First-principles data

optB86b-vdW gives As2La4Ni4PSb [Imm2] (remark: doubtful: it includes the strain energy of another functional's geometry) a ΔH_mix relative to La2Ni2AsP (P-6m2) and La2Ni2AsSb (P-6m2) of -1.438 meV per atom.